Simulation summary

NbP (space group I41md), +3% biaxial strain in the (001) plane; PBE; out-of-plane strain ε_⊥ for the (001) orientation: -2.624 %